DFT results

We ran r2SCAN on FeNbGe2 [Pmmn] (spins up-down-up-down) (remark: doubtful) and found that its energy relative to the parallel start is 538.3 meV per Fe atom.
We ran LDA on FeNi₂Se₄ [C2/m] (120° spin-spiral state) (remark: doubtful: it includes the strain energy of another functional's geometry) and found that its energy relative to the parallel start is 1.160 meV per Fe atom.
When AgFeO₂ [P6₃/mmc] (↑↑↓↓ spin order) is calculated with r2SCAN (remark: doubtful), the energy relative to the parallel start is -7.698 meV per Fe atom.
We ran SCAN+rVV10 on FeRhPd2 [P4/mmm] (spins up-up-down) (remark: doubtful) and found that its energy relative to the parallel start is 153.1 meV per Fe atom.
We ran B1WC on Cu2FeSiS4 [Pmn21] (spins up-up-down-down) (remark: doubtful) and found that its energy relative to the parallel start is -15.71 meV per Fe atom.
We ran PBEsol on Mg₂FeO₄ [Cmmm] (120° spin-spiral state) (remark: doubtful: the smearing may have much effect on the result) and found that its energy relative to the parallel start is -0.996 meV per Fe atom.
When LaFeO3 [R-3c] (spins up-up-down-down) is calculated with SCAN+rVV10 (remark: doubtful), the energy relative to the parallel start is -80.91 meV per Fe atom.
We ran LDA on Ru₂FeAl [Fm-3m] (↑↑↓↓ spin order) (remark: doubtful) and found that its energy relative to the parallel start is 75.86 meV per Fe atom.